DFT results

Formula	System	Functional	Remark	Reaction energy per added molecule (on going from 2.61 to 3.49 per nm², negative if favourable) [eV]
clean rutile TiO2(110) slab	ordered monolayer of the carboxylic acid C7H6O2 (R-COOH → RCOO* + H*, R = phenyl, H* on a surface anion)	r2SCAN+rVV10 on rev-vdW-DF2 geometries	not checked against measurements; sensitive to the slab's thickness; a small difference, which magnifies errors	-1.6